DFT results

TASK predicts that an O vacancy with added N near the interface of amorphous HfO2 on amorphous In2O3 (2.4 Å into the amorphous In2O3 from interface 1) (remark: one site in one model; the glass itself may hold the carrier; includes a wider rearrangement of the stack; the same calculation in HSE06 missed its lab check) has a transition level above valence band of amorphous In2O3 (+4/+2) of 1.17 eV and a transition level above valence band of amorphous In2O3 (+2/-1) of 1.26 eV.